{"compound": "InGaZnO4", "space_group": "P2/m", "system": "Li on Zn's site next to interstitial H, with its cations ordered, in its lowest form at each charge", "method": "DD-r2SCAN", "remark": "the supercell may bias an open shell's anisotropy; not checked against measurements", "algebraically smallest eigenvalue of P_ij, the elastic dipole tensor, in the +1 charge state with E_F at the valence-band edge (positive if the crystal expands) [eV]": -0.4, "intermediate principal value of the elastic dipole tensor (positive = expansive) for charge state +1, Fermi level at the VBM [eV]": 1.8, "largest elastic dipole eigenvalue at charge +1, Fermi energy at the valence-band maximum (positive if the lattice expands) [eV]": 7.6}